First-principles data

A top Ti atom (originally bonded to 5 O) carrying 3 OCH3 (the surface has 3 H on its O atoms) on bare anatase TiO2(101) (1.55 nm² cell) was studied in r2SCAN+rVV10 (remark: a state may be metastable), where its atomic charge of Ti from Bader analysis equals 2.28 e, its total ligand charge from Bader analysis equals -1.70 e, its outward atomic displacement of Ti equals 2.15 Å, its shortest bond distance from the Ti atom to the surface equals 1.77 Å and its number of bonds anchoring the titanium atom to the surface that remain equals 2.